formula & system & theory & enthalpy of formation [eV per atom] \\
\hline
In2Se3 & atomically thin sheet & DFT (PBE) & -0.48 \\